| formula | space group | system | functional | remark | result |
|---|---|---|---|---|---|
| HfTa₃Mn₈ | P3m1 | Co_Mn (site 4 of 4), 4.17% Co | DFT-r2SCAN | doubtful: the cells may be in different spin or electronic states, so their differences needn't come from the stated change | density of states N(E) averaged over approximately EF ± 0.4 eV 0.843 states/eV per atom; spin polarization P close to the Fermi level 5.41 %; total spin magnetic moment of the cell 28.99 Bohr magnetons |
| TaVFe₄ | F4̄3m | neutral Ta_V, 24-atom cell | r2SCAN+rVV10 | - | density of states N(E) averaged over approximately EF ± 0.4 eV 0.756 states/eV per atom; spin polarization P close to the Fermi level 30.21 %; total spin magnetic moment of the cell 35.68 Bohr magnetons; maximum atom-resolved spin moment 2.319 Bohr magnetons |
| Ti3VRh4 | I4/mmm | - | DFT-r2SCAN | - | density of states N(E) averaged over approximately EF ± 0.4 eV 0.943 states/eV per atom; spin polarization P close to the Fermi level 18.95 %; maximum atom-resolved spin moment 1.856 Bohr magnetons |
| LaAuGa2 | R-3m | - | OFR2 | - | density of states N(E) averaged over approximately EF ± 0.4 eV 0.459 states/eV per atom |
| Ti2Sn3SSe9 | P1 | P substituting for Se (site 6 of 9), 1 in 18 | r2SCAN+D3(BJ) | - | density of states N(E) averaged over approximately EF ± 0.4 eV 0.387 states/eV per atom |
| Ba₂CuN₂ | I4/mmm | neutral Bᵢ, 25-atom cell | vdW-DF3-opt1 | - | density of states N(E) averaged over approximately EF ± 0.4 eV 0.402 states/eV per atom |
| IrAl₆Si₂ | P31m | neutral Ir_Al (4-fold site), 27-atom cell | DFT-HSE06 | - | density of states N(E) averaged over approximately EF ± 0.4 eV 0.253 states/eV per atom |
| Ti₂PBi | P6₃/mmc | S_P, 1 in 8 | rev-vdW-DF2 | - | density of states N(E) averaged over approximately EF ± 0.4 eV 0.525 states/eV per atom |
| TiTaRuAl5 | P4/mmm | neutral H interstitial, 32-atom cell | mBEEF | - | density of states N(E) averaged over approximately EF ± 0.4 eV 0.580 states/eV per atom |
| D0c Pt₃Al | - | - | r2SCAN-L | - | density of states N(E) averaged over approximately EF ± 0.4 eV 0.513 states/eV per atom |
| Fe₄CoGe₂ | R3̄m | Al_Fe (next to 3 Co, 7 Fe and 4 Ge), 1 in 16 | DFT-PBEsol | - | density of states N(E) averaged over approximately EF ± 0.4 eV 0.653 states/eV per atom; spin polarization P close to the Fermi level -4.97 %; total spin magnetic moment of the cell 32.33 Bohr magnetons; maximum atom-resolved spin moment 2.410 Bohr magnetons |
| Pt6AuIn | P4/mmm | neutral Pt-on-Au antisite, 32-atom cell | DFT-PBEsol | - | density of states N(E) averaged over approximately EF ± 0.4 eV 0.904 states/eV per atom |
| Sc₄TiAs₅ | I4/m | neutral Va_As (next to 4 Sc and 2 Ti), 40-atom cell | DFT (LDA) | - | density of states N(E) averaged over approximately EF ± 0.4 eV 0.414 states/eV per atom |
| A15 Ta₃Au | - | Na_Ta, 1 in 24 | DFT-HSE06 | - | density of states N(E) averaged over approximately EF ± 0.4 eV 0.758 states/eV per atom |
| Pd6Sn2Te | P-62m | neutral Pd vacancy (12-fold site), 27-atom cell | DFT-HSE06 | - | density of states N(E) averaged over approximately EF ± 0.4 eV 0.313 states/eV per atom |
| MgTi3C | Pm-3m | Cu substituting for Mg, 1 in 7 | DFT (LDA) | - | density of states N(E) averaged over approximately EF ± 0.4 eV 0.697 states/eV per atom |
| Ca2Ir3O8 | R-3m | neutral Ir vacancy, 26-atom cell | DFT-r2SCAN | - | density of states N(E) averaged over approximately EF ± 0.4 eV 0.625 states/eV per atom |
| Ba₅Bi₂P | P1̄ | - | HSEsol | - | density of states N(E) averaged over approximately EF ± 0.4 eV 0.495 states/eV per atom |
| Ni₉SiSb₂ | P4/mmm | neutral Sb_Si, 48-atom cell | DFT-PBEsol | - | density of states N(E) averaged over approximately EF ± 0.4 eV 0.691 states/eV per atom |
| ZrTiSe₃Te | Pm | - | HSE06+D3(BJ) | - | density of states N(E) averaged over approximately EF ± 0.4 eV 0.185 states/eV per atom |
| TaNbSi₃C₅ | P3m1 | - | DFT-HSE06 | - | density of states N(E) averaged over approximately EF ± 0.4 eV 0.236 states/eV per atom |
| V₂Pt₃ | I4/mmm | - | optB88-vdW | - | density of states N(E) averaged over approximately EF ± 0.4 eV 0.841 states/eV per atom |
| Sc2Mn3Al | R-3m | - | MS-PBEl | - | density of states N(E) averaged over approximately EF ± 0.4 eV 0.839 states/eV per atom |
| Nb12CuPb3 | Fm-3 | - | HSEsol | - | density of states N(E) averaged over approximately EF ± 0.4 eV 1.041 states/eV per atom |